Simulation summary

When AuCl2Li (R-3m) (constrained to the LiAgCl2 lattice) is calculated with PBE+D3(BJ), the calculated Eg is 0.88 eV.
When lanthanum zirconium oxide pyrochlore (-0.8% axial strain in the [001] direction) is calculated with LDA, the calculated Eg is 3.80 eV.